{"formula": "ZnGa2STeSe2", "sg": "P1", "xc": "MS-B86bl", "hole mass (harmonic mean over directions) [m_e]": 0.335, "energy of mixing from ZnGa2SSe3 and ZnGa2STe3 in the P1 structure [meV/atom]": 7.205}
{"formula": "AuAlS2", "sg": "P4_2/m", "xc": "DFT (LDA)", "lowest optical phonon at the zone centre (negative if imaginary) [cm⁻¹]": 48.14}